Computed values

cubic Li2Te(110)/orthorhombic CaSnO3(001) / r2SCAN+rVV10 with HSE06 band edges / valence-band edge of Li2Te above that of CaSnO3 2.27 eV / conduction-band edge of Li2Te above that of CaSnO3 0.978 eV
cubic CuCl(110)/tetragonal BaSrTi2O6(110) [perovskite (100)] stack / r2SCAN+rVV10 / work per unit area to separate the interface into two free surfaces 0.670 J/m2 / minimum distance across the interface d_min 1.82 angstrom / interface dipole potential step ΔV 2.64 eV
Ge/Si heterojunction, coherently strained to (001)-oriented Si0.1875Ge0.8125 / HSE06 with spin–orbit coupling / conduction-band edge of Si above that of Ge -0.740 eV / valence-band edge of Ge above that of Si 0.619 eV / computed E_g(Ge) 0.710 eV / computed E_g(Si) 0.589 eV [experiment: the interface of Ge with Si: conduction band offset = 0.16 eV (in size, average, amorphous or crystalline overlayers on (111), photoemission); the interface of Si with Ge: valence band offset = 0.2 eV (Ge's edge is the higher, (111) face, thin Ge overlayer on (111) Si, varies with sample preparation, probably not pseudomorphic, photoemission spectroscopy)]
P42/mnm MnF2(110) on Ibam Ba2ZnAs2(010) / r2SCAN+rVV10 with HSE06 band edges / valence-band edge of MnF2 above that of Ba2ZnAs2 -3.28 eV / conduction-band edge of MnF2 above that of Ba2ZnAs2 0.420 eV
cubic Nb3Au(100)/cubic CsHgF3(100) stack / r2SCAN+rVV10 (remark: this method failed a lab check: work of separation) / work per unit area to separate the interface into two free surfaces 3.86 J/m2
Zn(0001) deposited on ZnF2(110) (rutile type) / r2SCAN+rVV10 with HSE06 band edges / n-type Schottky barrier height 0.466 eV
PdIn on top of InAs(100) / r2SCAN with HSE06 band edges (remark: this method failed a lab check: a barrier's change between two contacts on one III–V crystal; this method failed a lab check: a barrier's change between two nitrides or other such compounds on Si or Ge) / n-type Schottky barrier height -0.299 eV / p-type Schottky barrier height 0.548 eV
cubic ScSe(100)/orthorhombic GdGaO3(001) stack / r2SCAN+rVV10 (remark: this method failed a lab check: work of separation) / work per unit area to separate the interface into two free surfaces 2.01 J/m2
cubic Pd(110)/tetragonal SnO2(110) stack / r2SCAN+rVV10 / minimum distance across the interface d_min 2.08 angstrom / interface dipole potential step ΔV -1.43 eV
hexagonal NbSe2(0001) on a tetragonal CuGaTe2(103) substrate / r2SCAN+rVV10 with HSE06 band edges (remark: this method failed a lab check: a barrier's change between two metals on one substrate) / n-type Schottky barrier height 1.00 eV / p-type Schottky barrier height 0.196 eV
rhombohedral NaYS2(10-14)/monoclinic Ga2Se3(010) stack / r2SCAN+rVV10 / work per unit area to separate the interface into two free surfaces 0.638 J/m2 / minimum distance across the interface d_min 2.35 angstrom / interface dipole potential step ΔV -1.17 eV
cubic V3Si(100)/rhombohedral BaSnF6(01-12) stack / r2SCAN+rVV10 (remark: this method failed a lab check: work of separation) / work per unit area to separate the interface into two free surfaces 2.22 J/m2
P-3m1 La2O2S(0001) on Fm-3m GeTe(100), fit 2 / r2SCAN+rVV10 / work per unit area to separate the interface into two free surfaces 0.648 J/m2 / minimum distance across the interface d_min 1.85 angstrom / interface dipole potential step ΔV -1.13 eV
In0.3125Al0.125Ga0.5625P0.6875Sb0.3125/GaP0.0625As0.9375 heterojunction, coherently strained to (001)-oriented GaAs / HSE06 with spin–orbit coupling / conduction-band edge of GaP0.0625As0.9375 above that of In0.3125Al0.125Ga0.5625P0.6875Sb0.3125 -0.249 eV / valence-band edge of In0.3125Al0.125Ga0.5625P0.6875Sb0.3125 above that of GaP0.0625As0.9375 0.254 eV / computed E_g(In0.3125Al0.125Ga0.5625P0.6875Sb0.3125) 1.35 eV / computed E_g(GaP0.0625As0.9375) 1.35 eV
monoclinic PrCuS2(001)/tetragonal CuAlS2(101) stack / r2SCAN+rVV10 / work per unit area to separate the interface into two free surfaces 0.922 J/m2 / minimum distance across the interface d_min 2.23 angstrom / interface dipole potential step ΔV -0.552 eV
hexagonal Ti3Al(0001) on a tetragonal InGaP2(100) [zincblende (110)] substrate / r2SCAN+rVV10 with HSE06 band edges (remark: this method failed a lab check: a barrier's change between two metals on one substrate) / n-type Schottky barrier height 0.647 eV / p-type Schottky barrier height 1.13 eV